First-principles data

At the r²SCAN+U level, BaCsF₆V (space group Imma, #74) shows a hole mass (along c) of 29 m_e, a hole mass (along a) of 45 m_e and a hole mass (along b) of 49 m_e.

According to r²SCAN+rVV10, C₇H₁₀N₆O₈ (space group C2/c, #15) has a hole mass (at 21° from [101]) of 3.3 m_e, a hole mass (along b) of 9.7 m_e and a hole mass (at 23° from c) of 47 m_e.

According to r²SCAN+rVV10, Ac2GeCl2 (space group P-3m1) has a hole mass (in the ab plane) of 1.3 m_e and a hole mass (along c) of 6.4 m_e.

According to r²SCAN+rVV10, CsFS₂Th (space group P2₁/m, #11) has a hole mass (along c) of 2.1 m_e and a hole mass (along b) of 2.5 m_e.

According to r2SCAN, Li5SbS (space group P4/mmm) has a hole mass (in the ab plane) of 0.22 m_e and a hole mass (along c) of 5.9 m_e.

At the r2SCAN level, B₂Ba₂O₆Sr (space group R3̄m, #166) shows a hole mass (in the ab plane) of 1.3 m_e and a hole mass (along c) of 17 m_e.

At the r²SCAN+rVV10 level, Ca₂CuI₂O₂ (space group I4/mmm, #139) shows a hole mass (in the ab plane) of 0.47 m_e and a hole mass (along c) of 38 m_e.

According to r²SCAN+rVV10, P2NHF4 (space group P21/c) has a hole mass (at 12° from the normal to the bc plane) of 2.3 m_e, a hole mass (along b) of 9.0 m_e and a hole mass (at 12° from c) of 15 m_e.

According to r²SCAN+rVV10, BrHRa (space group P4/nmm, #129) has a hole mass (in the ab plane) of 5.9 m_e and a hole mass (along c) of 0.54 m_e.

According to r2SCAN, Mg₂Na₂O₃ (space group P2₁/c, #14) has a hole mass (at 7° from a) of 1.9 m_e, a hole mass (along b) of 5.5 m_e and a hole mass (at 7° from the normal to the ab plane) of 11 m_e.

At the r2SCAN level, Cs₂GaH₆Mn (space group P3̄m1, #164) shows a hole mass (in the ab plane) of 8.4 m_e and a hole mass (along c) of 3.9 m_e.

At the r²SCAN+U level, CoCrGaO₄ (space group P4₁22, #91) shows a hole mass (in the ab plane) of 7.2 m_e and a hole mass (along c) of 6.0 m_e.

At the r²SCAN+rVV10 level, C₁₂H₇F₄I₂NO (space group P1̄, #2) shows a hole mass (at 9° from b) of 7.0 m_e, a hole mass (at 5° from c) of 21 m_e and a hole mass (at 9° from the normal to the bc plane) of 24 m_e.

According to r²SCAN+U, La2CoAlO6 (space group R-3) has a hole mass (in the ab plane) of 4.9 m_e and a hole mass (along c) of 3.2 m_e.

At the r²SCAN+rVV10 level, AsBa₆Bi₂N (space group P2₁/c, #14) shows a hole mass (normal to the ab plane) of 0.73 m_e, a hole mass (along b) of 1.1 m_e and a hole mass (along a) of 1.3 m_e.

At the r2SCAN level, Cu₂HfSe₅Sr₂ (space group C2/m, #12) shows a hole mass (along b) of 0.37 m_e, a hole mass (along c) of 1.1 m_e and a hole mass (normal to the bc plane) of 1.7 m_e.